Ir$_2$PtInSn$_2$ (Amm2, orthorhombic) by DFT (r2SCAN) → density 12.87 g/cm³, energy above the lowest-energy combination of other phases 47 meV/atom, atomisation energy per atom 5.15 eV atom⁻¹, density of states at the Fermi energy 0.25 per eV per atom
P$_4$Se$_3$ (Pnma, orthorhombic) by r²SCAN+rVV10 → density 3.04 g/cm³, energy above the lowest-energy combination of other phases 41 meV/atom, atomisation energy per atom 3.21 eV atom⁻¹
ZnSc₂B₆ (R-3m, rhombohedral) by DFT (r2SCAN) → density 4.16 g/cm³, energy above the lowest-energy combination of other phases 126 meV/atom, atomisation energy per atom 5.67 eV atom⁻¹, density of states at the Fermi energy 0.27 per eV per atom
Zn2GeO4 (P4122) by DFT (r2SCAN) → density 6.11 g/cm³, energy above the lowest-energy combination of other phases -29 meV/atom, atomisation energy per atom 4.35 eV atom⁻¹; vs expt.: Zn2GeO4 (hexagonal, R-3): density 4.82 g/cm³